Simulation summary

Formula; System; Method; Remark; Vacuum-level shift ΔE_vac from the unmodified surface, with the slab-interior potential as reference [eV]
hydroxylated m-HfO2(001) (7.6 bridging OH/nm²) after adsorption of 0.9 HF/nm²; surface area of 1.05 nm² per cell; rev-vdW-DF2//r2SCAN+rVV10; -; -0.27
rearranged F-containing amorphous Al2O3 after adsorption of 7.2 HF/nm²; surface area of 1.11 nm² per cell; rev-vdW-DF2//r2SCAN+rVV10; "a rebuilt layer, which a real surface needn't reach; one patch of a glass that a learned potential made"; -0.21
initially bare Si0.5Ge0.5(100), with buckled dimers (p(2×2)), after adsorbing 3.3 F per nm²; 1.23 nm² cell; r2SCAN+rVV10; "one random arrangement of the alloy; this method missed its lab check on level shifts"; 0.71
initially bare Si(111), with adatoms and rest atoms (2×2), after adsorbing 11.7 H per nm²; 1.53 nm² cell; rev-vdW-DF2//r2SCAN+rVV10; "a rebuilt layer, which a real surface needn't reach; r2SCAN+rVV10 missed its lab check on level shifts"; -0.18